Computed values

| crystal | symmetry | case | theory | remark | result |
|---|---|---|---|---|---|
| diamond-cubic germanium | Fd-3m | Pt interstitial migration, path: the lowest for long-range travel, charge 0 | PBEsol | - | migration barrier 0.36 eV |
| divanadium nitride (V2N) | P-31m | W diffusion via vacancies, replacing vanadium, with a vanadium-site vacancy as its partner | PBEsol on r²SCAN geometries | not checked against measurements; a lower path may be missing; activation energies built on it missed their lab check | migration barrier (in all three dimensions) 3.43 eV; top of the highest hop in which the guest moves (above the lowest guest-vacancy pair) 3.10 eV |
| hafnium nitride (HfN) | Fm-3m | Pt diffusion via vacancies, replacing nitrogen, with a nitrogen-site vacancy as its partner | PBEsol on r²SCAN geometries | not checked against measurements; activation energies built on it missed their lab check | migration barrier (in all three dimensions) 3.44 eV; top of the highest hop in which the guest moves (above the lowest guest-vacancy pair) 3.24 eV |
| tungsten disilicide (WSi2) | I4/mmm | Ru diffusion via vacancies, replacing tungsten, with a tungsten-site vacancy as its partner | r²SCAN | not checked against measurements; an upper bound; activation energies built on it missed their lab check | migration barrier (within the (001) plane) 6.97 eV; upper bound on the migration barrier (in all three dimensions) 8.69 eV; top of the highest hop in which the guest moves (above the lowest guest-vacancy pair) 5.11 eV |
| diffusion of the As interstitial or interstitialcy along the Σ13 (510)[001] symmetric tilt grain boundary in diamond-cubic Si | - | charge state q = 0 | r²SCAN | not checked against measurements | migration barrier (along [001]) 1.28 eV; migration barrier (along [1-50]) 1.47 eV; migration barrier in the easiest direction minus the bulk's 1.12 eV; migration barrier in the easiest direction minus the bulk's, plus the segregation energy -1.12 eV |
| palladium monosilicide (PdSi) | Pnma | paired Pd and Si vacancies | r²SCAN | this method missed its lab check on diffusion in compounds; a lower path may exist | migration barrier (along a) 0.94 eV; activation energy of diffusion, formation plus migration (along a, stoichiometric crystal at 300 °C) 2.43 eV; migration barrier (along b) 0.86 eV; activation energy of diffusion, formation plus migration (along b, stoichiometric crystal at 300 °C) 2.35 eV; migration barrier (along c) 0.94 eV; activation energy of diffusion, formation plus migration (along c, stoichiometric crystal at 300 °C) 2.43 eV |
| diffusion of the pair of substitutional Cr and a vacancy on Al sites along the (01-12) twin boundary in corundum Al2O3 | - | charge -3 | DD-PBE0 | not checked against measurements; no finite-size charge correction | migration barrier (along [2-1-10]) 1.71 eV; migration barrier (along [01-1-1]) 2.37 eV; migration barrier in the easiest direction minus the bulk's -1.32 eV |
| diffusion of the Si vacancy along the (211) twin boundary in C11b MoSi2 | - | - | PBEsol | not checked against measurements | migration barrier (along [1-20]) 0.90 eV; migration barrier (along [21-5]) 0.90 eV; migration barrier in the easiest direction minus the bulk's 0.31 eV; migration barrier in the easiest direction minus the bulk's, plus the segregation energy -0.97 eV |
| Ti2CN | I41/amd | Al interstitial migration, atomically ordered alloy | optB86b-vdW on r²SCAN geometries | not checked against measurements | migration barrier (along [100]) 1.29 eV; migration barrier (in all three dimensions) 2.11 eV; solution energy at the highest saddle (against bulk Al) 8.59 eV |
| alpha-quartz silica | - | Au interstitial migration, path: the lowest for long-range travel along one line, charge -1 | HSE06 | not checked against measurements | migration barrier 0.21 eV |
| zinc-blende gallium arsenide | - | Mn interstitial migration, path: the lowest for long-range travel, charge +2 | r²SCAN | - | migration barrier 0.70 eV |
| molybdenum monocarbide (MoC) | P-6m2 | Cu diffusion via vacancies, replacing carbon, with a carbon-site vacancy as its partner | HSE06 on r²SCAN geometries | not checked against measurements; a hybrid on so coarse a k-mesh is unreliable in a metal; activation energies built on it missed their lab check | migration barrier (within the (001) plane) 1.92 eV |
| Al vacancy on Al/Y-terminated D019 Al3Y(10-10) | - | bulk-terminated, minimum-surface-energy termination | RPBE | the same calculation in r2SCAN missed its lab check on pure metals' adatoms; a lower path may exist | migration barrier (across [001]) 2.44 eV; activation energy of diffusion, formation plus migration (across [001], stoichiometric crystal at 300 °C) 3.51 eV; migration barrier counted from the lowest metastable state on its path (across [001]) 1.93 eV |
| missing aluminum atom on the L12 Zr3Al(100) surface terminated by both aluminum and zirconium | - | surface atoms displaced to the lowest-energy structure found in the as-cut cell | RPBE | the same calculation in r2SCAN missed its lab check on pure metals' adatoms; uses lower magnetic states in which it wasn't relaxed | migration barrier 1.68 eV; activation energy of diffusion, formation plus migration (stoichiometric crystal at 300 °C) 2.65 eV |
| AlIr | Pm-3m | v_Al center | r²SCAN | this method missed its lab check on diffusion in compounds | migration barrier 2.50 eV |
| zinc-blende InP | F-43m | Si migration by the vacancy mechanism, path: the lowest for long-range travel, on In's site, paired with a vacancy of In, charge -2 | HSE06 | - | migration barrier 3.09 eV |